Simulation summary

Crystal, Space group, System, Functional, Remark, Result
ordered Ta0.75Nb0.25C, "R-3m, no. 166", "N on the C site (N_C) (site 4 of 5), 12.5% N", DFT-HSE06, -, density of states N(E) averaged over approximately E_F ± 0.4 eV 0.276 states/eV per atom
Au2Ag3Zn6, -, "(001) film, about 10 Å thick (on the ordered crystal's own axes), with Hg for the outermost Au", DFT-PBEsol, -, work function 4.5 eV
Zr3Au3Cu2(10-10), "P-62m, no. 189", 17.8 Å film, DFT-PBEsol, -, calculated band gap E_g 0.0 eV
Cs2MgI4(100), "I4/mmm, no. 139", 8.7 Å film, PBEsol+D3, -, ionization energy 4.8 eV
In3GaAl3As7, "Imm2, no. 44", "neutral As monovacancy (V_As) (site 5 of 7), 28-atom cell, from the pure elements", BEEF-vdW, doubtful: it includes the strain energy of another functional's geometry, E_form 2.3 eV
ordered CsNa0.5Li0.5Te0.5Se0.5, "I2_12_12_1, no. 24", -, DFT-r2SCAN, -, transverse wave speed c_T in a polycrystalline solid 1.467 km/s; θ_D^el 148.7 K
Sr3MgIn2(110), "P4/mmm, no. 123", 5.7 Å film, DFT-HSE06, doubtful: it includes the strain energy of another functional's geometry, surface formation energy 0.5 J/m^2
Co6NiCu3, "P3m1, no. 156", "Pd on the Cu site (Pd_Cu) (site 1 of 3), 16.7% Pd", DFT-PBEsol, -, density of states N(E) averaged over approximately E_F ± 0.4 eV 0.962 states/eV per atom; spin polarisation near the Fermi level -56.29 %; net spin magnetisation per cell 20.59 μB; largest local spin magnetic moment μ_spin 1.732 μB
ScZnIn2(001), "Cmcm, no. 63", 12.4 Å film, DFT-HSE06, -, work function 3.9 eV
Zr3AuC(110), "Cmcm, no. 63", 12.9 Å film, AM05, -, work function 2.4 eV
SnGeSi7C3, "Cm, no. 8", -, DFT-r2SCAN, -, density of states N(E) averaged over approximately E_F ± 0.4 eV 0.160 states/eV per atom; enthalpy of mixing ΔH_mix from the Cm end members Ge2Si7C3 and Sn2Si7C3 48.39 meV per atom
AsS2, "C2, no. 5", -, rVV10, -, m_h* (harmonic average over directions) 0.523 m_0